According to r²SCAN, a Ga atom occupying a Hg lattice site (site 3 of 4) in CdHg2Te3 in P3m1 (1 out of 12) has a lattice constant a of 4.670 Å, a lattice constant c of 22.48 Å, a mean distance from the doped site to its 4 nearest neighbours of 2.695 Å and a change in volume per atom of -0.213 %.